First-principles data

compound  space group  system  functional  remark  result
Mg3Zr  P4/mmm  neutral Mg(Zr), 32-atom cell  PBEsol  -  DOS within ~0.4 eV of EF 0.602 states/eV per atom
Mg6ZnGa  Amm2  Cd substituting for Ga, 1 in 8  PBEsol  -  DOS within ~0.4 eV of EF 0.378 states/eV per atom
Pt5Se8Te2  P-3m1  -  rVV10  -  DOS within ~0.4 eV of EF 0.343 states/eV per atom
CaMg5Sn6  C2/m  -  PBEsol  -  DOS within ~0.4 eV of EF 0.429 states/eV per atom; VRH shear modulus G 14.06 GPa; Young's modulus (Voigt–Reuss–Hill average) 38.42 GPa; Voigt-Reuss-Hill Poisson ratio ν_VRH 0.366; longitudinal sound velocity vl (polycrystalline) 3.621 km s⁻¹; S-wave velocity of the polycrystalline material 1.663 km s⁻¹
LaPdIn4Ga2  P4/mmm  Cd(In), 1 in 16  HSE06  -  DOS within ~0.4 eV of EF 0.246 states/eV per atom
Mo2GaC MAX phase  -  In(Mo), 1 in 16  r2SCAN+SOC  -  DOS within ~0.4 eV of EF 0.546 states/eV per atom
MgLaNi2Si2  P-3m1  -  LDA  -  DOS within ~0.4 eV of EF 0.591 states/eV per atom
InAl5P4Sb2  P3m1  -  r2SCAN  doubtful: the average over energy may be far from the value at the Fermi level itself, and can even change the other way  DOS within ~0.4 eV of EF 0.077 states/eV per atom
Hf2TaMoSi2  Pmn21  neutral V(Hf) (9-fold site), 24-atom cell  PBEsol  -  DOS within ~0.4 eV of EF 0.488 states/eV per atom
YTaN2  P63/mmc  Gd(Y), 1 in 8  HSE06  -  DOS within ~0.4 eV of EF 0.027 states/eV per atom; spin polarization near the Fermi level 8.50 %; total spin moment ms of the cell 7.021 Bohr magnetons; maximum local spin moment 6.941 Bohr magnetons
Ca2Pt3InGa4  P-4m2  neutral V(Pt) (8-fold site), 30-atom cell  HSE06  -  DOS within ~0.4 eV of EF 0.379 states/eV per atom
B2 RuAl  Pm-3m  Pd substituting for Ru, 1 in 16  PBEsol  -  DOS within ~0.4 eV of EF 0.720 states/eV per atom